First-principles data

At the r2SCAN meta-GGA level, intermetallic Hf5GaSn3 (P63/mcm) shows a shear elastic modulus of 78.1 GPa, a modulus of elasticity of 194 GPa, a Poisson ratio of 0.24, a mass density of 11.8 g/cc, a bulk modulus (K) of 124 GPa and a universal anisotropy of 0.04. According to r²SCAN+SOC, Ag2HgSe2SiTe2 (Fmm2) has a VB spin splitting of 26 meV, a linear-in-k valence-band spin-splitting parameter of 0.49 eV Å, a conduction-band spin splitting of 42 meV and a coefficient α of the linear-in-k spin splitting in the conduction band of 1.5 eV Å. According to r2SCAN meta-GGA, Na2PbPa2O7 (sodium lead protactinium oxide) (Imm2) has a VB1–VB2 splitting of 0.00 eV. At the r²SCAN+rVV10 level, C20H14ClN (P-1) shows an average Bader volume of C of 10.4 Å³, an average Bader volume of H of 6.7 Å³, an average Bader volume of N of 15.7 Å³ and an average Bader volume of Cl of 33.0 Å³. According to r²SCAN+rVV10, La4S3 (R-3m) has a resistivity–mean free path product along the worst axis of 200 ×10⁻¹⁶ Ω m². According to r²SCAN+U, CrSn2O5 (P-1) has a single-crystal elastic constant C24 of 26.5 GPa, a single-crystal elastic constant C25 of -6.2 GPa, a single-crystal elastic constant C26 of 11.6 GPa, a single-crystal elastic constant C34 of 0.5 GPa, a single-crystal elastic constant C35 of 4.8 GPa and a single-crystal elastic constant C36 of 4.1 GPa. According to r2SCAN meta-GGA, Er2Ni12P7 (erbium nickel phosphide) (P-6) has a bulk modulus B_0 of 189 GPa. At the r2SCAN meta-GGA level, Y3TaO7 (yttrium tantalum oxide) (Cmcm) shows an average electron effective mass of 2.00 m₀. At the r2SCAN meta-GGA level, SrCaPt8B2 (strontium calcium platinum boride) (P6/mmm) shows a first-neighbor distance r(Pt–B) of 2.17 Å, a shortest Pt–Pt bond length of 2.75 Å, a first-neighbor distance r(Ca–Pt) of 3.12 Å and a first-neighbor distance r(Sr–Pt) of 3.18 Å. According to r2SCAN meta-GGA, Pd8CuSb2 (palladium copper antimonide) (Immm) has a Pd-4d N(E_F) per eV per Pd atom of 0.23, a Cu-3d N(E_F) per eV per Cu atom of 0.17, a Sb-5s N(E_F) per eV per Sb atom of 0.079 and a Sb-5p N(E_F) per eV per Sb atom of 0.35. At the r2SCAN meta-GGA level, Mg2Pd5Sb (Pbam) shows a Pd-4d N(E_F) per eV per Pd atom of 0.29, a Sb-5s N(E_F) per eV per Sb atom of 0.12 and a Sb-5p N(E_F) per eV per Sb atom of 0.45. At the r²SCAN+U shifted to the HSE06 gap level, FeO8P2Ti (P21/m) shows a RI (long-wavelength limit) of 1.89, an ε_inf of 3.56, a 589 nm refractive index of 2.13, a Δn (long-wavelength limit) of 0.047, a Δn at 589 nm of 0.336 and a lowest photon energy with direct absorption coefficient α_dir ≥ 1 μm⁻¹ of 2.11 eV.